First-principles data

According to r²SCAN, Ho6WO12 in No. 148 has a modulus of rigidity (G) of 76.2 GPa, a Young's modulus (Y) of 198 GPa, a Poisson ratio of 0.30, a density of 9.03 g/cm³, an inverse volume compressibility of 164 GPa and an elastic anisotropy (universal index) of 0.20.

At the r²SCAN+rVV10 level, Ba2ZnAs2 in No. 72 shows a modulus of rigidity (G) of 22.1 GPa, a Young's modulus (Y) of 56.7 GPa, a Poisson ratio of 0.28, a density of 5.39 g/cm³, an inverse volume compressibility of 43.2 GPa and an elastic anisotropy (universal index) of 0.48.

At the r²SCAN level, Mg2HfPt in F-43m shows a modulus of rigidity (G) of 60.0 GPa, a Young's modulus (Y) of 153 GPa, a Poisson ratio of 0.28, a density of 9.90 g/cm³, an inverse volume compressibility of 116 GPa and an elastic anisotropy (universal index) of 1.7.

At the r²SCAN level, BaNiS2 in Cmcm shows a modulus of rigidity (G) of 25.0 GPa, a Young's modulus (Y) of 64.1 GPa, a Poisson ratio of 0.28, a density of 4.50 g/cm³, an inverse volume compressibility of 48.8 GPa and an elastic anisotropy (universal index) of 0.34. In experiments on BaNiS2 (tetragonal, P4/nmm), the density is 4.93 g/cm³ (single crystal, from cell volume, X-ray).

According to r²SCAN+rVV10, Ba3LaY2Te6 in No. 12 has a modulus of rigidity (G) of 25.7 GPa, a Young's modulus (Y) of 65.3 GPa, a Poisson ratio of 0.27, a density of 5.79 g/cm³, an inverse volume compressibility of 47.0 GPa and an elastic anisotropy (universal index) of 2.4.

At the r²SCAN level, SrCuGaF6 in C2 shows a modulus of rigidity (G) of 16.9 GPa, a Young's modulus (Y) of 46.3 GPa, a Poisson ratio of 0.37, a density of 4.30 g/cm³, an inverse volume compressibility of 54.3 GPa and an elastic anisotropy (universal index) of 3.1.

At the r²SCAN level, YCoRhSi2 in No. 119 shows a modulus of rigidity (G) of 99.2 GPa, a Young's modulus (Y) of 247 GPa, a Poisson ratio of 0.24, a density of 6.62 g/cm³, an inverse volume compressibility of 160 GPa and an elastic anisotropy (universal index) of 0.19.

At the r²SCAN+rVV10 level, MgCd2Te3 in No. 9 shows a modulus of rigidity (G) of 13.3 GPa, a Young's modulus (Y) of 36.1 GPa, a Poisson ratio of 0.35, a density of 5.12 g/cm³, an inverse volume compressibility of 41.1 GPa and an elastic anisotropy (universal index) of 1.0.

At the r²SCAN level, Hf3GeN2 in No. 194 shows a modulus of rigidity (G) of 112 GPa, a Young's modulus (Y) of 284 GPa, a Poisson ratio of 0.27, a density of 12.7 g/cm³, an inverse volume compressibility of 207 GPa and an elastic anisotropy (universal index) of 0.17.

At the r²SCAN+U level, Bi2MnInO6 in No. 1 shows a modulus of rigidity (G) of 45.4 GPa, a Young's modulus (Y) of 117 GPa, a Poisson ratio of 0.29, a density of 8.32 g/cm³, an inverse volume compressibility of 82.2 GPa and an elastic anisotropy (universal index) of 0.83.

According to r²SCAN, K4Si23 clathrate has a modulus of rigidity (G) of 60.0 GPa, a Young's modulus (Y) of 144 GPa, a Poisson ratio of 0.20, a density of 2.44 g/cm³, an inverse volume compressibility of 80.4 GPa and an elastic anisotropy (universal index) of 0.05. In the lab, it shows a density of 2.439 g/cm³ (single crystal, X-ray) and a bulk modulus of 86 GPa (clathrate, 298 K, XRD).

At the r²SCAN level, LaAg3P2S8 in No. 15 shows a modulus of rigidity (G) of 11.2 GPa, a Young's modulus (Y) of 30.7 GPa, a Poisson ratio of 0.37, a density of 4.00 g/cm³, an inverse volume compressibility of 37.4 GPa and an elastic anisotropy (universal index) of 1.4.